Computed values

Calculations on *SiHCl2 → *SiHCl + *Cl over Ir(111) with rev-vdW-DF2 (remark: not checked against measurements) yield a surface reaction energy ΔE, each adsorbate in its own cell of -0.45 eV.
With DFT-r2SCAN, we obtain for N on S's site next to a vacancy of S in 2H-MoS2 [P63/mmc] (2H polytype, at the measured lattice, charge +1, C3v symmetry, local vibrational mode: the 2nd highest of 2) (remark: the structure may be metastable in r2SCAN; may lie within the host's longitudinal optical band) a mode kinetic energy fraction on the defect N of 0.44, a kinetic energy fraction of the mode localised on the largest contributor of the 3 Mo neighbours at 1.93 Å from the defect N of 0.09, a fraction of the mode's kinetic energy on a Mo atom 1.93 Å from the defect's N atom (2nd largest fraction among 3 such atoms) of 0.09, a fraction of the mode's kinetic energy on a Mo atom 1.93 Å from the defect's N atom (3rd largest fraction among 3 such atoms) of 0.09 and a tilt of the defect N atom's oscillation direction away from the c-axis of 0 °.